First-principles data

Task: estimate the r²SCAN result for a trivalent silicon defect bonded to three oxygen atoms near the SiO₂/Si(001) interface in model 3 (3.6 Å into the amorphous SiO2 from interface 2, total charge 0, reaction: Si-H + NH3 → Si-NH2 + H2) (remark: one path at one site in one model; the reactants have a lower arrangement; the products have a lower arrangement; only H's modes are counted; not checked against measurements).
Answer: zero-point energy of the transition state minus that of the reactant state, with hydrogen -0.178 eV, ZPE correction to Ea,fwd with D in place of H -0.126 eV, ΔZPE of the reverse barrier with hydrogen 0.009 eV, zero-point correction to the reverse barrier with deuterium 0.007 eV, ZPE correction to ΔE_rxn with ordinary hydrogen (protium) -0.187 eV and reaction ZPE change, products minus reactants, with D -0.132 eV

Q: What does r²SCAN give for near-interfacial oxygen vacancy in the GeO₂/Ge(001) system (5.1 Å into the amorphous GeO2 from interface 2, total charge 0, reaction: Ge-Ge + a free H atom → Ge• + H-Ge, or a bridge of H) (remark: one path at one site in one model; the start was held apart, and is no minimum; a doubtful saddle; may include a change elsewhere in the stack; no saddle lies above both ends; only H's modes are counted; not checked against measurements)?
A: The zero-point energy of the transition state minus that of the reactant state, with hydrogen is 0.000 eV, the ZPE correction to Ea,fwd with D in place of H is 0.000 eV, the ΔZPE of the reverse barrier with hydrogen is -0.185 eV, the zero-point correction to the reverse barrier with deuterium is -0.131 eV, the ZPE correction to ΔE_rxn with ordinary hydrogen (protium) is 0.185 eV and the reaction ZPE change, products minus reactants, with D is 0.131 eV.

Q: What does r²SCAN give for a Ge dangling bond backed by two Si and one Ge near the interface of SiO₂ on relaxed Si₀.₅Ge₀.₅(001) (0.5 Å into the Si0.5Ge0.5 from interface 2, total charge 0, reaction: Ge• + HCl → Ge-Cl + H) (remark: one path at one site in one model; a route with other bond changes is lower; the released atom ends up bonded, not free; only H's modes are counted; not checked against measurements)?
A: The zero-point energy of the transition state minus that of the reactant state, with hydrogen is -0.130 eV, the ZPE correction to Ea,fwd with D in place of H is -0.092 eV, the ΔZPE of the reverse barrier with hydrogen is -0.147 eV, the zero-point correction to the reverse barrier with deuterium is -0.104 eV, the ZPE correction to ΔE_rxn with ordinary hydrogen (protium) is 0.016 eV and the reaction ZPE change, products minus reactants, with D is 0.012 eV.

Task: estimate the r²SCAN result for near-interface V_O, SiO₂ on the polar faces of Al₀.₂₅Ga₀.₇₅N (5.9 Å into the amorphous SiO2 from interface 1, the metal face, (0001), of Al0.25Ga0.75N against SiO2, total charge +1, reaction: among the atoms of Si-H-Si, a step that breaks O-Si and Si-H and forms Ga-O and O-H) (remark: one path at one site in one model; a more direct path may be much lower; may include a change elsewhere in the stack; only H's modes are counted; not checked against measurements).
Answer: zero-point energy of the transition state minus that of the reactant state, with hydrogen -0.102 eV, ZPE correction to Ea,fwd with D in place of H -0.072 eV, ΔZPE of the reverse barrier with hydrogen -0.158 eV, zero-point correction to the reverse barrier with deuterium -0.112 eV, ZPE correction to ΔE_rxn with ordinary hydrogen (protium) 0.056 eV and reaction ZPE change, products minus reactants, with D 0.040 eV

Q: What does r²SCAN give for a regular Si-Si bond near the interface of SiO₂ on relaxed Si₀.₂₅Ge₀.₇₅(001) (0.7 Å into the Si0.25Ge0.75 from interface 2, total charge 0, reaction: Si-Si + HF → Si-F + H-Si) (remark: one path at one site in one model; an end point may not be fully relaxed; only H's modes are counted; not checked against measurements)?
A: The zero-point energy of the transition state minus that of the reactant state, with hydrogen is -0.166 eV, the ZPE correction to Ea,fwd with D in place of H is -0.117 eV, the ΔZPE of the reverse barrier with hydrogen is -0.088 eV, the zero-point correction to the reverse barrier with deuterium is -0.063 eV, the ZPE correction to ΔE_rxn with ordinary hydrogen (protium) is -0.077 eV and the reaction ZPE change, products minus reactants, with D is -0.055 eV.

Q: What does r²SCAN give for dangling bond on a silicon atom with two nitrogen and one oxygen nearest neighbors, in the vicinity of the Si₄O₅N₂/Si(001) interface (1.9 Å into the amorphous Si4O5N2 from interface 1, total charge 0, reaction: Si• + H2S → Si-SH + H) (remark: one path at one site in one model; only H's modes are counted; not checked against measurements)?
A: The zero-point energy of the transition state minus that of the reactant state, with hydrogen is -0.183 eV, the ZPE correction to Ea,fwd with D in place of H is -0.129 eV, the ΔZPE of the reverse barrier with hydrogen is -0.004 eV, the zero-point correction to the reverse barrier with deuterium is -0.003 eV, the ZPE correction to ΔE_rxn with ordinary hydrogen (protium) is -0.179 eV and the reaction ZPE change, products minus reactants, with D is -0.126 eV.

Task: estimate the rev-vdW-DF2 result for MoO₂Cl₂* → MoOCl₂* + O* on H-precovered, Si-terminated tetragonal MoSi₂(112) (7.3 H/nm²) (slab area 1.24 × 10⁻¹⁴ cm² per cell) (remark: the surface itself rearranges; the layer rearranges into a higher form than its reference, and a lower one may exist).
Answer: ZPE correction to the forward barrier -0.03 eV

Q: What does r²SCAN give for an O vacancy near the interface of amorphous SiO2 on β-Ga2O3(-201) (1.0 Å into the β-Ga2O3 from interface 1, total charge +2, reaction: H in the O vacancy + H on a nearby anion → the vacancy + H2) (remark: one path at one site in one model; only H's modes are counted; not checked against measurements)?
A: The zero-point energy of the transition state minus that of the reactant state, with hydrogen is -0.166 eV, the ZPE correction to Ea,fwd with D in place of H is -0.117 eV, the ΔZPE of the reverse barrier with hydrogen is 0.001 eV, the zero-point correction to the reverse barrier with deuterium is 0.001 eV, the ZPE correction to ΔE_rxn with ordinary hydrogen (protium) is -0.167 eV and the reaction ZPE change, products minus reactants, with D is -0.118 eV.

Task: estimate the r²SCAN result for a Si dangling bond (backed by three N) near the interface of Si3N4 on the polar faces of Al0.25Ga0.75N (1.0 Å into the amorphous Si3N4 from interface 2, the N face, (000-1), of Al0.25Ga0.75N against Si3N4, total charge 0, reaction: Si-H + HF → Si-F + H2) (remark: one path at one site in one model; only H's modes are counted; not checked against measurements).
Answer: zero-point energy of the transition state minus that of the reactant state, with hydrogen -0.091 eV, ZPE correction to Ea,fwd with D in place of H -0.064 eV, ΔZPE of the reverse barrier with hydrogen -0.029 eV, zero-point correction to the reverse barrier with deuterium -0.020 eV, ZPE correction to ΔE_rxn with ordinary hydrogen (protium) -0.062 eV and reaction ZPE change, products minus reactants, with D -0.044 eV

Q: What does rev-vdW-DF2 give for *Al(CH₃)Cl₂ → *Al(CH₃)Cl + *Cl over Co(0001) (remark: further bonds break past the saddle)?
A: The ZPE correction to the forward barrier is -0.01 eV.

Task: estimate the r²SCAN result for a Si dangling bond backed by two Si and one O near the SiO₂/Si₀.₇₅Ge₀.₂₅(001) interface, with the Si₀.₇₅Ge₀.₂₅ strained to Si (0.7 Å into the Si0.75Ge0.25 from interface 2, total charge +1, reaction: Si-H → bare Si + H on a nearby anion) (remark: one path at one site in one model; the end is hardly a minimum; only H's modes are counted, with one too many at the saddle; the same calculation in HSE06 missed its lab check).
Answer: zero-point energy of the transition state minus that of the reactant state, with hydrogen -0.069 eV, ZPE correction to Ea,fwd with D in place of H -0.049 eV, ΔZPE of the reverse barrier with hydrogen -0.049 eV, zero-point correction to the reverse barrier with deuterium -0.035 eV, ZPE correction to ΔE_rxn with ordinary hydrogen (protium) -0.020 eV and reaction ZPE change, products minus reactants, with D -0.014 eV

Task: estimate the r²SCAN result for an O vacancy near the (112̄0)-oriented 4H-SiC/SiO₂ interface (3.2 Å into the amorphous SiO2 from interface 1, total charge 0, reaction: Si-Si + H2 → Si-H + H-Si) (remark: one path at one site in one model; may include a change elsewhere in the stack; only H's modes are counted; not checked against measurements).
Answer: zero-point energy of the transition state minus that of the reactant state, with hydrogen 0.039 eV, ZPE correction to Ea,fwd with D in place of H 0.027 eV, ΔZPE of the reverse barrier with hydrogen -0.095 eV, zero-point correction to the reverse barrier with deuterium -0.067 eV, ZPE correction to ΔE_rxn with ordinary hydrogen (protium) 0.133 eV and reaction ZPE change, products minus reactants, with D 0.094 eV

Task: estimate the r²SCAN result for an O vacancy near the interface of HfO2 on Si(001) (2.7 Å into the amorphous HfO2 from interface 1, the upper (001) face of Si against HfO2, total charge +1, reaction: H in the O vacancy → the vacancy + H on a nearby anion) (remark: one path at one site in one model; only H's modes are counted; not checked against measurements).
Answer: zero-point energy of the transition state minus that of the reactant state, with hydrogen -0.026 eV, ZPE correction to Ea,fwd with D in place of H -0.019 eV, ΔZPE of the reverse barrier with hydrogen -0.140 eV, zero-point correction to the reverse barrier with deuterium -0.099 eV, ZPE correction to ΔE_rxn with ordinary hydrogen (protium) 0.113 eV and reaction ZPE change, products minus reactants, with D 0.080 eV

Task: estimate the r²SCAN result for an O vacancy close to the o-Hf₀.₅Zr₀.₅O₂(100)/a-Al₂O₃ heterointerface (0.8 Å into the orthorhombic Hf0.5Zr0.5O2 from interface 1, total charge 0, reaction: the O vacancy + H2 → 2 H on its cations) (remark: one path at one site in one model; the bonds that change differ from those named; the start was held apart, and is no minimum; a carrier stays in the bands, so the reacting atoms have another charge; only H's modes are counted; not checked against measurements).
Answer: zero-point energy of the transition state minus that of the reactant state, with hydrogen -0.074 eV, ZPE correction to Ea,fwd with D in place of H -0.052 eV, ΔZPE of the reverse barrier with hydrogen -0.144 eV, zero-point correction to the reverse barrier with deuterium -0.102 eV, ZPE correction to ΔE_rxn with ordinary hydrogen (protium) 0.070 eV and reaction ZPE change, products minus reactants, with D 0.050 eV

Q: What does r²SCAN give for a Ge3≡Ge• dangling bond near the HfO₂/Ge(001) interface (0.6 Å into the Ge from interface 1, the upper (001) face of Ge against HfO2, total charge 0, reaction: among the atoms of Ge• + HF, a step that breaks O-Hf, O-Hf, O-Hf, O-Hf, Hf-O and O-H and forms O-Hf and O-H) (remark: one path at one site in one model; a more direct path may be much lower; only H's modes are counted, with one too many at the saddle; not checked against measurements)?
A: The zero-point energy of the transition state minus that of the reactant state, with hydrogen is -0.036 eV, the ZPE correction to Ea,fwd with D in place of H is -0.025 eV, the ΔZPE of the reverse barrier with hydrogen is -0.008 eV, the zero-point correction to the reverse barrier with deuterium is -0.005 eV, the ZPE correction to ΔE_rxn with ordinary hydrogen (protium) is -0.028 eV and the reaction ZPE change, products minus reactants, with D is -0.020 eV.

Q: What does r²SCAN+rVV10 give for a two-Al-backed O dangling-bond trap near the amorphous Al₂O₃/single-layer MoS₂ interface (1.6 Å into the amorphous Al2O3 from interface 1, total charge 0, reaction: O-H + H′2 → O-H′ + HH′) (remark: one path at one site in one model; an end point may not be fully relaxed; more than one step, with one saddle converged; the path dips below its start; only H's modes are counted; not checked against measurements)?
A: The zero-point energy of the transition state minus that of the reactant state, with hydrogen is -0.128 eV, the ZPE correction to Ea,fwd with D in place of H is -0.090 eV, the ΔZPE of the reverse barrier with hydrogen is -0.129 eV, the zero-point correction to the reverse barrier with deuterium is -0.091 eV, the ZPE correction to ΔE_rxn with ordinary hydrogen (protium) is 0.001 eV and the reaction ZPE change, products minus reactants, with D is 0.001 eV.

Q: What does r²SCAN give for a V_O defect in the vicinity of the interface between HfO₂/SiO₂ and Si₀.₇₅Ge₀.₂₅(001) coherently strained to Si (2.6 Å into the amorphous SiO2 from interface 1, the upper (001) face of Si0.75Ge0.25 against SiO2, total charge 0, reaction: among the atoms of Si-Si + a free H atom, a step that breaks Si-H and forms Si-Si and Si-H) (remark: one path at one site in one model; a more direct path may be much lower; the start was held apart, and is no minimum; only H's modes are counted, with one too many at the saddle; not checked against measurements)?
A: The zero-point energy of the transition state minus that of the reactant state, with hydrogen is -0.035 eV, the ZPE correction to Ea,fwd with D in place of H is -0.025 eV, the ΔZPE of the reverse barrier with hydrogen is -0.032 eV, the zero-point correction to the reverse barrier with deuterium is -0.023 eV, the ZPE correction to ΔE_rxn with ordinary hydrogen (protium) is -0.003 eV and the reaction ZPE change, products minus reactants, with D is -0.002 eV.

Task: estimate the r²SCAN result for an As DB with one Al, one Ga and one In back bond near the Al₂O₃/As-terminated In₀.₅Ga₀.₅As(001) interface (1.0 Å into the In0.5Ga0.5As from interface 2, the lower As-terminated (001) face of In0.5Ga0.5As against Al2O3, total charge -1, reaction: As-H + H in a bond of the channel → bare As + H2) (remark: one path at one site in one model; the bonds that change differ from those named; an end point may not be fully relaxed; the products have a lower arrangement; only H's modes are counted, with one too many at the saddle; not checked against measurements).
Answer: zero-point energy of the transition state minus that of the reactant state, with hydrogen -0.057 eV, ZPE correction to Ea,fwd with D in place of H -0.040 eV, ΔZPE of the reverse barrier with hydrogen -0.034 eV, zero-point correction to the reverse barrier with deuterium -0.024 eV, ZPE correction to ΔE_rxn with ordinary hydrogen (protium) -0.023 eV and reaction ZPE change, products minus reactants, with D -0.016 eV